Simulation summary

When Li₃Nb₃TeO₁₂ (P1, no. 1) is calculated with r2SCAN meta-GGA, the high-frequency dielectric constant ε∞ (r2SCAN) is 4.89.

When CaTi3O7 (Pnma) is calculated with r2SCAN meta-GGA, the shear modulus μ is 40 GPa and the Young's modulus is 94 GPa.

We ran r2SCAN+rVV10 on YBiSe₂ (R3̄m, no. 166) and found that its shear modulus μ is 15 GPa and its Young's modulus is 41 GPa.

When CaZn₃Ti₄O₁₂ (Im3̄, no. 204) is calculated with PBEsol with ACBN0's U's, the site-averaged ACBN0 Hubbard correction U for the p manifold of the anion with the highest electronegativity is 7.4 eV.

We ran HSE06+D3 on Ga4SnSb2Te (I-42m) and found that its theoretical energy gap is 1.00 eV.

When the (101) surface of BaLa2O4 (Pnma) is calculated with r2SCAN+rVV10, the surface energy γ is 1.06 J m⁻².

We ran r2SCANh on CuHg₂BS₄ (I4̄, no. 82) and found that its theoretical smallest direct gap is 1.11 eV, its theoretical SOC-corrected band gap is 1.10 eV, its calculated density is 6.55 g/cm^3 and its formation energy ΔEcp relative to the most competing phases is 35 meV/atom.

When Na₂SnS₂ (Pnma, no. 62) is calculated with r2SCAN+rVV10, the total magnetic moment per atom is 0.00 μB/atom.

We ran r2SCAN with the coupling to phonons on Cs₆KPt (C2/c, no. 15) and found that its electronic heat capacity coefficient γel (r2SCAN functional) is 15.68 mJ/(mol K²).

When Mg₄VO₅ (I4/m, no. 87) is calculated with r2SCAN meta-GGA, the cutoff MFP giving half of the total lattice thermal conductivity at room temperature by the BTE with the r2SCAN meta-GGA is 67.8 nm and the proportion of heat-carrying phonon scattering due to four-phonon interactions in an r2SCAN BTE calculation at room temperature is 6.0 %.

When the (110) surface of Ga2TeS2 (I41md) is calculated with r2SCAN+rVV10, the ionisation energy is 5.72 eV.

When wurtzite-derived Zn₂PN₃ is calculated with r2SCAN+rVV10, the maximum acousto-optic figure of merit M2 for longitudinal waves is 1.70 10⁻¹⁵ s³/kg, the maximum Brillouin figure of merit n⁷p²/(ρv) is 12.2 10⁻⁹ m² s/kg, the orientation-averaged dn/dp is -1.91 10⁻³ per GPa and the max. stress optical coefficient (SOC) is 5.40 per TPa.